{"compound": "3C-SiC (F-43m) with Se on 1.56% of the C sites (7.6×10²⁰ cm⁻³)", "system": "periodic array of neutral dopants, at the undoped r2SCAN lattice, no spin-orbit coupling", "method": "HSE06 on r2SCAN geometries", "remark": "not checked against measurements", "shift on doping of the lowest level into which the conduction band edge splits [eV]": -0.474, "spectral weight of the lowest level into which the conduction band edge splits [%]": 32, "shift on doping of the second-lowest level into which the conduction band edge splits [eV]": -0.013, "spectral weight of the second-lowest level into which the conduction band edge splits [%]": 66}
{"compound": "hexagonal ZnO (P63mc) with Tl substituting for 6.25% of the Zn atoms (2.6×10²¹ cm⁻³)", "system": "periodically repeated neutral dopants, lattice constants fixed at the undoped r2SCAN values, no SOC", "method": "HSE06 on r2SCAN geometries", "remark": "not checked against measurements; its carriers are neither clearly free nor bound; the conduction band edge is ill-defined", "shift on doping of the lowest level into which the conduction band edge splits (majority spin) [eV]": -1.299, "spectral weight of the lowest level into which the conduction band edge splits (majority spin) [%]": 70, "shift on doping of the second-lowest level into which the conduction band edge splits (majority spin) [eV]": 1.372, "spectral weight of the second-lowest level into which the conduction band edge splits (majority spin) [%]": 27}